Computed values

Calculations on an H atom (of a hydroxyl; nearest O at 0.979 and 1.98 Å; its O has In at 2.12 Å (which has 5 O), In at 2.40 Å (5 O)) at interstitial H (charge +1; as a hydroxyl; nearest metals In at 2.6 Å, In at 2.6 Å, In at 3.0 Å, Ga at 3.0 Å and Zn at 3.3 Å) in amorphous InGaZnO4 of low density (4.75 g/cm³) with HSE06 on r2SCAN geometries (remark: such values missed their lab check, which had only other elements; a learned potential made the glass) yield a NQCC C_Q for ²H of 0.257 MHz and an asymmetry parameter η of the electric field gradient tensor of 0.05.